DFT results

Task: estimate the r²SCAN+rVV10 result for Ni2Te3Se (C2/m).
Answer: reflectance (450 nm) 57 %, reflectance (550 nm) 69 %, reflectance (633 nm) 67 % and reflectance (650 nm) 67 %

Task: estimate the r²SCAN result for FeNi (No. 141).
Answer: mean Bader charge (Fe) 0.32 e and mean Bader charge (Ni) -0.32 e